First-principles data

[r2SCAN+rVV10] Sn0.257Ba0.743Te (Fm-3m, No. 225), random substitutional alloy: heat of formation = -1.60 eV/atom
[DFT-r2SCAN] Ca0.25Y0.75Mn2Ge2 (I4/mmm, No. 139), random substitutional alloy: heat of formation = -0.57 eV/atom
[r2SCAN+U] NiTa0.5Sb1.5O6 (P42/mnm), random alloy: heat of formation = -1.91 eV/atom
[r2SCAN+rVV10] Eu2O(OH)2 (P-3m1, No. 164): heat of formation = -2.24 eV/atom
[r2SCAN+rVV10] AgIn(Se0.896S0.104)2 (I-42d, No. 122), random substitutional alloy: heat of formation = -0.50 eV/atom
[DFT-r2SCAN] BaOs2P2 (I4/mmm, No. 139): heat of formation = -0.81 eV/atom
[DFT-r2SCAN] LaPt2B2C (I4/mmm): heat of formation = -0.72 eV/atom
[DFT-r2SCAN] V0.5Hf0.5B2 (P6/mmm, No. 191), random substitutional alloy: heat of formation = -0.84 eV/atom
[r2SCAN+rVV10] Pb0.875Fe0.125S (Fm-3m, No. 225), random substitutional alloy: heat of formation = -0.59 eV/atom
[DFT-r2SCAN] YMg0.733Au0.267 (Pm-3m, No. 221), random substitutional alloy: heat of formation = -0.32 eV/atom
[DFT-r2SCAN] Y5Ge1.5Si1.5 (P63/mcm), random alloy: heat of formation = -0.86 eV/atom
[DFT-r2SCAN] (In0.104Ga0.896)2O3 (R-3c, No. 167), random substitutional alloy: heat of formation = -2.02 eV/atom
[DFT-r2SCAN] O3-type NaTiS2: heat of formation = -1.60 eV/atom
[DFT-r2SCAN] SrAgRhGe2 (I4/mmm, No. 139), random substitutional alloy: heat of formation = -0.53 eV/atom
[DFT-r2SCAN] Gd0.75Y0.25VO4 (I41/amd, No. 141), random substitutional alloy: heat of formation = -3.26 eV/atom
[DFT-r2SCAN] ZrGe0.1Si0.9O4 (I41/a), random alloy: heat of formation = -3.30 eV/atom
[DFT-r2SCAN] Gd0.875Bi0.125VO4 (I41/amd), random alloy: heat of formation = -3.11 eV/atom
[DFT-r2SCAN] Ca0.5Sc0.5Cu2Si2 (I4/mmm, No. 139), random substitutional alloy: heat of formation = -0.47 eV/atom
[r2SCAN+rVV10] Sb2Te3 (C2/m, No. 12): heat of formation = -0.09 eV/atom; vs observed: Sb2Te3 (rhombohedral, R-3m): formation enthalpy -56.5 kJ/mol (298 K)
[DFT-r2SCAN] Sr3Al4O9 (P-1, No. 2): heat of formation = -3.30 eV/atom
[DFT-r2SCAN] ScRuP (P-62m, No. 189): heat of formation = -1.29 eV/atom
[DFT-r2SCAN] BaPdSn3 (I4mm, No. 107): heat of formation = -0.67 eV/atom
[DFT-r2SCAN] Lu2Ge2O7 (P41212, No. 92): heat of formation = -2.82 eV/atom
[DFT-r2SCAN] Cr3.75Ta1.25Si3 (I4/mcm, No. 140), random substitutional alloy: heat of formation = -0.25 eV/atom